According to r2SCAN on r2SCAN+rVV10 geometries, a vacuum-separated ZrO2 (-111) slab containing 6 cation layers and constructed from the monoclinic structure (space group P21/c) (adsorbate 2 H2O on each face, 2 Al on Zr site(s) and 1 O vacancy per 44 Å² surface cell, dopants in the outermost cation layer) (remark: not checked against measurements; includes a lasting rearrangement of the host) has a reaction energy for Al doping from corundum with monoclinic ZrO2 as the by-product of 0.407 eV per Al.